{"formula": "ScF3(100) surface at a six-coordinate site", "case": "ligand transfer F* + Si(CH3)4 → CH3* + SiF(CH3)3, which hands CH3 to a top Sc atom (originally bonded to 6 F), 1.62 nm² slab cell", "xc": "transition-state theory on HSE06-D3(BJ)//r2SCAN+rVV10", "remark": "r2SCAN+rVV10 missed its lab check on barriers; the products lie above the transition state", "log10 of the rate constant (s⁻¹) from the adsorbed state at 150 °C": -11.3, "log10 of the rate constant (s⁻¹) from the adsorbed state at 250 °C": -6.8, "log10 of the rate constant (s⁻¹) from the adsorbed state at 350 °C": -3.8}
{"formula": "pristine Mo(110) slab", "case": "band of the rock of CH3 bonded to N (the 2nd highest in wavenumber of 4 such; one mode per cell) at the reacting site before the step NMe2* → NMe* + CH3* (earlier: NMe2 is adsorbed alone), 1.1 nm² per periodic cell", "xc": "rev-vdW-DF2", "remark": "not checked against measurements", "out-of-plane IR intensity per cell [km/mol]": 0.0}
{"formula": "GaAs", "case": "Ga(As) defect, spin state with total moment 0 μB for defect charge 0 and 1 μB for defect charge -1", "xc": "r2SCAN", "remark": "the spin is unsure; such barriers missed their lab check, and real ones can be far lower", "height of the crossing point above the initial-state minimum in the configuration coordinate diagram, electron capture at q = 0 [eV]": 0.37, "Eb (Marcus), electron capture, q = 0 [eV]": 0.99, "non-radiative hole-capture barrier by Marcus theory, starting from charge state -1 [eV]": 0.06}
{"formula": "O2 on O/Rh(211) at an O precoverage of 7.5 atoms/nm²", "case": "slab cell with a surface area of 1.07 nm²", "xc": "optB88-vdW//rev-vdW-DF2", "remark": "the same calculation in rev-vdW-DF2 missed its lab check on clean surfaces; an adsorbed state may be short-lived", "adsorption energy, with more negative values meaning stronger binding [eV]": -1.25}
{"formula": "Zn_n (n = 2) on bare rutile-phase TiO2(110)", "case": "energetically preferred flat adsorption geometry", "xc": "r2SCAN+rVV10", "remark": "depends on the slab's thickness", "closest Zn···Zn contact within the cluster [Å]": 2.50, "shortest distance to a surface O atom [Å]": 1.93, "net atomic charge summed over the cluster, Bader method [e]": 1.41, "net spin magnetisation of the cluster by Hirshfeld partitioning [μB]": 0.0, "cluster–substrate binding energy excluding the relaxation of the detached cluster (positive = bound) [eV]": 1.84}
{"formula": "reaction Ir(EtCp)(chd)* → Ir(cyclo[CH2CHCHCHCHCH])(EtCp)* + H* on Ir(100)", "case": "chd: 1,3-cyclohexadiene", "xc": "optB88-vdW//rev-vdW-DF2", "remark": "this method puts whole depositions too far uphill; an adsorbed state has a lower form, perhaps behind a barrier; an adsorbate's ring lies on the surface, and has nearly left its metal", "reaction energy for separately adsorbed reactants and products [eV]": -3.71}
{"formula": "amorphous phase of In-Ga-Zn-O with 10:1:1 cation stoichiometry", "case": "O atom (bonded to 3 In; 3.32 Å from the defect) at an O vacancy (charge +2; the missing O was bonded to 2 In and 2 Zn; nearest metals Zn at 2.2 Å, In at 2.3 Å, In at 2.5 Å, Zn at 2.5 Å and In at 3.4 Å)", "xc": "LAK on r2SCAN geometries", "remark": "such values missed their lab check; a learned potential made the glass", "C_Q(¹⁷O) [MHz]": 4.35}
{"formula": "pristine tungsten (110) substrate", "case": "Si atom (bonded to N and H, and to 3 W of the surface) of intact adsorbed SiH3(NiPr2), 0.88 nm⁻² coverage", "xc": "PBEsol ΔSCF on r2SCAN+rVV10 geometries", "remark": "its lab check passed, but had no case like this; partly dissociated, with a bond stretched by over 18%; at best metastable, as a reacted form is lower", "Si 2p3/2 core-level binding energy (CLBE, Fermi-level reference, aligned to one measured peak) [eV]": 100.38}
{"formula": "amorphous In-Ga oxide (In:Ga = 1:2)", "case": "O atom (bonded to 3 Ga; 3.13 Å from the defect) at an O vacancy (charge 0; the missing O was bonded to 2 In and 2 Ga; nearest metals In at 1.8 Å, Ga at 2.1 Å, Ga at 2.1 Å, In at 2.6 Å and Ga at 3.3 Å)", "xc": "HSE06 on r2SCAN geometries", "remark": "such values missed their lab check; a learned potential made the glass", "C_Q(¹⁷O) [MHz]": 5.32}
{"formula": "interstitial H near the interface of amorphous HfO2 on monolayer WS2", "case": "0.4 Å into the monolayer WS2 from interface 2, bonded to 1 O at charge +1, bonded to 1 Hf at charge -1, Fermi level at the VBM of monolayer WS2, against H2 molecules", "xc": "HSE06+D3(BJ)", "remark": "one site in one model; not checked against measurements", "defect formation energy in charge state 0 [eV]": 1.83, "defect formation energy in charge state -1 [eV]": 3.01}
{"formula": "4H-SiC", "sg": "P6_3mc", "case": "Ge(Si)–V(C) center, on a hexagonal Si lattice site and a quasi-cubic C lattice site, total spin moment 1 μB in the +1 charge state and 0 μB in the 0 charge state", "xc": "HISS", "remark": "a lower electronic state was found; such values missed their lab check", "reorganisation energy λ for q = +1, starting at the q = 0 equilibrium geometry [eV]": 0.77, "Huang–Rhys S of the final charge state +1 after a vertical transition at the geometry of charge state 0": 20, "effective vibrational quantum ħΩ at charge +1 along the generalized coordinate Q between charge states +1 and 0 [meV]": 36, "reorganisation energy λ for q = 0, starting at the q = +1 equilibrium geometry [eV]": 0.71, "Huang–Rhys S of the final charge state 0 after a vertical transition at the geometry of charge state +1": 17, "effective vibrational quantum ħΩ at charge 0 along the generalized coordinate Q between charge states +1 and 0 [meV]": 38}
{"formula": "adsorbate-free Si(001)-(2x1)", "case": "band of the Si-H stretch of SiH bonded to three Si (one mode per cell) at the reacting site after the step SnH4(g) → SnH3* + H* (at neighbouring atoms of two dimers in one row (bare Si and bare Ge)), 2.4 nm² per periodic cell", "xc": "rev-vdW-DF2", "remark": "the product may have lower forms", "average length of the stretching bonds [Å]": 1.504}